1. MgPd₆Ga₈ (101̄1) in R3̄, no. 148, thickness t = 11.8 Å: MS-PBEl (remark: doubtful: it includes the strain energy of another functional's geometry) specific surface energy 1.27 J m⁻²
2. Mg₅Cu₄Zn in P4/mmm, no. 123: MACE-MPA-0 (machine-learned potential) G_VRH 30.07 GPa, isotropic Young's modulus in the Voigt–Reuss–Hill (VRH) scheme 77.33 GPa, single-crystal elastic constant C11 81.82 GPa, single-crystal elastic constant C12 52.12 GPa, single-crystal elastic constant C13 51.42 GPa, single-crystal elastic constant C33 70.14 GPa